DFT results

According to r2SCAN+rVV10//rev-vdW-DF2, the decomposition of surface-bound Ta(CH3)3Cl2 to surface-bound Ta(CH3)3Cl and Cl on Si-terminated TaSi2(10-12) bearing an Cl precoverage of 7.9 per nm² (supercell area of 1.53 nm²) (remark: the same calculation in rev-vdW-DF2 missed its lab check on clean surfaces' barriers; the surface itself rearranges; the layer rearranges into a lower form than its reference; the layer has a lower arrangement that the search missed; counts from the reactant's rearranged layer; the top may be too high, as its layer is in a higher form than the reactant's; may include a further rebuilding of the surface; no saddle was found on the path) has an energy of the proposed path's top above the adsorbed reactant of 1.29 eV.
According to rev-vdW-DF2//r2SCAN+rVV10, the reaction HCl(g) → HCl(surface, split or whole) on hydroxylated monoclinic ZrO2 (-111) surface with 4.5 bridging OH/nm², after uptake of 3.0 HCl/nm² (1.33 nm² supercell) (remark: not checked against measurements; a rebuilt layer, which a real surface needn't reach) has a mean reaction energy (from zero up to this coverage) of -1.59 eV and a mean reaction energy (from 1.5 per nm² up to this coverage) of -1.52 eV.
According to PBE0-D3(BJ) on r2SCAN+rVV10 geometries, the reaction Si-Si + CH3OH → Si-OCH3 + H-Si of one molecule with one Si-Si bond in amorphous H12Si108 (a-Si:H, 10 at.% H) (at a 2.38 Å bond chosen as representative, where the Si under attack is bound to 4 Si and the departing Si to 4 Si, the latter's back bonds at 96°, 110° and 131° to the bond) (remark: barely checked against measurements; a learned potential made the glass; other bonds change too; some cells of the glass have a lower form; probably about 0.2 eV too low, to judge by coupled cluster on molecules; the highest of 2 saddles) has a transition-state energy (relative to the free gas and the empty glass) of 2.72 eV.
At the HSE06 level, Cl on O's site in amorphous In-Ga oxide (In:Ga = 3:1) (at an O site originally bonded to In at 2.06 Å, In at 2.07 Å, In at 2.10 Å) (remark: a learned potential made the glass; not checked against measurements; one site in one model) shows a Fermi level, counted upwards from the conduction band minimum, at which the ion takes two electrons and parts into a neutral O vacancy and a distant ion (charge +1) of 1.11 eV.